Ruddlesden-Popper Ca3Ti2O7: calculated and measured properties

Density. Calculations give 3.84 g/cm³ with r²SCANh, 3.86 g/cm³ with PBEsol, 3.84 g/cm³ with r²SCAN+rVV10, 3.94 g/cm³ with HSE06+D3, 3.93 g/cm³ with HSEsol, 3.81 g/cm³ with r2SCAN, 3.83 g/cm³ with HSE06 and 3.83 g/cm³ with PBE0. In the lab it is 3.75 g/cm³ (annealed at 1200 C).

Static dielectric constant. Calculations give 72 with r2SCAN, 71.1 with r²SCANh and 60.9 with HSEsol. Measurements give 46 (ceramic, microwave frequency).